zinc-blende GaAs (F-43m), Mg on Ga's site next to interstitial H, charge -1, spin 1/2, about Cs symmetry, nucleus: As with 1 H at 1.71 Å, 3 Ga at 2.45 to 2.57 Å and 1 Mg at 2.58 Å, 1.71 Å from the atom with the most spin; HSE06 (remark: this charge is never the stable one; not fully relaxed; the isotropic part lacks core polarization; in a test radical the isotropic part was over 25% off the all-electron value); ⁷⁵As isotropic hyperfine coupling constant a_iso 620 MHz; b(⁷⁵As) (anisotropic hf term, A∥ = a + 2b) 28.2 MHz